First-principles data

Crystal; Space group; Functional; Remark; CBM effective mass [mₑ]
Cd2MgBeS2Se2; Pm, #6; WC; -; 0.17
LiCd2GaS4; I-42m; DFT-r2SCAN; -; 0.23
Fr4Br3I; Cmmm, #65; r2SCAN+SOC; -; 0.34
BaSrW2O8 (barium strontium tungsten oxide); I-4, #82; DFT (LDA); doubtful; 1.88
InB5P6; R3, #146; v2-sregTM; -; 0.34
hafnium germanate; Pmn21, #31; AM05; -; 0.39
CsGeO6I; P312, #149; DFT-HSE06; -; 0.56
RbZnAlBr6 (rubidium zinc aluminum bromide); P312, #149; DFT-r2SCAN; -; 0.40